compound, symmetry, case, functional, remark, highest optical phonon frequency at Γ [cm-1]
rhombohedral Sb₂Ga₃N₅, R3m, -, PET-OMat-S (machine-learned potential), without LO-TO splitting, 654
CaF2-type NiSi₂, -, "uniaxial strain ∥ [001]: -4.5%, transverse dimensions constant", DFT (PBE), without LO-TO splitting, 381
Fe2SeS, Pmc21, -, MACE-MPA-0 (machine-learned potential), without LO-TO splitting, 354
CuPt-ordered In₀.₅Ga₀.₅Sb, -, -2% [112̄0] uniaxial strain, PET-OMat-S (machine-learned potential), without LO-TO splitting, 195